polar orthorhombic (Pca21) HfO<sub>2</sub> with Ce on 18.8% of the cation sites, zero stress, single Hf<sub>26</sub>Ce<sub>6</sub>O<sub>64</sub> SQS, lowest-energy unconstrained switching path found, 32 f.u. reversed
functional: HSE06 on r2SCAN+rVV10 geometries
remark: the saddle is unconfirmed
calculated energy band gap (at the transition state): 3.71 eV